Simulation summary

[DFT (r2SCAN)] (101) Cu1 Hf1 P2 surface [#129], film thickness 9.9 Å: average nearest-neighbor distance ⟨d_NN⟩ = 2.446 Å, height difference between the highest and lowest nuclei in the film = 9.268 Å, separation of the closest pair of atoms = 2.332 Å
[DFT (r2SCAN)] Hf6AgSb2 [P-62m], (10-10) surface, 20.0 Å film: surface energy γ = 1.7 J/m^2
[DFT-PBEsol] scandium monogermanide, (001) surface slab, with a thickness of about 10 Å: DOS near E_F (about ±0.2 eV) = 0.767 states/eV per atom
[DFT-PBEsol] NaVO2F2 [P21], Ti substituting for V, 1 in 4: total magnetization of the cell = 1 Bohr magnetons, largest local magnetic moment (spin contribution) = 0.583 Bohr magnetons
[DFT-PBEsol] CoNiAs [F-43m], Pd substituting for Co, 1 in 8: DOS near E_F (about ±0.4 eV) = 0.741 states/eV per atom
[hybrid DFT (HSE06)] (101) Au4 Pt1 Y5 surface [#123], film thickness 6.9 Å (remark: doubtful: it includes the strain energy of another functional's geometry): surface energy γ = 1.2 J/m^2
[hybrid DFT (HSE06)] SrBiO2Cl [P21/m], neutral O vacancy (3-fold site), 30-atom cell: mean radial displacement of the defect's first coordination shell (positive outward) = -0.078 Å, max. displacement of host atoms = 0.219 Å
[DFT (r2SCAN)] Al5 Co1 Mn4 [#123]: volume per atom = 13 Å3/atom
[DFT (r2SCAN)] Hf4 N3 Si1 [#194]: cell length a = 3.207 Å, lattice parameter c = 23.69 Å
[SevenNet-l3i5 (machine-learned potential)] Ca1 Pt3 Si1 [#107]: second-order elastic constant C44 = 38.45 GPa, isotropic Poisson ratio (VRH) = 0.372, aggregate compressional wave velocity V_P = 3.939 km/s, v_t (polycrystal) = 1.779 km/s, Debye temperature (elastic) = 227.8 K
[rMS-RPBEl] ordered CdSe0.25Te0.75 [#6], neutral Cd antisite on the Te site (site 3 of 6), simulation box of 32 atoms: calculated largest energy gap near the Fermi level = 0.578 eV, calculated energy gap between occupied and unoccupied states = 0.055 eV
[DFT-PBEsol] ordered Ag2Cd0.5Hg0.5Br4 [#38]: hole effective mass m_h* harmonically averaged over directions = 0.666 m0, enthalpy of mixing ΔH_mix from the I-42m end members Ag2HgBr4 and Ag2CdBr4 = -0.010 meV atom⁻¹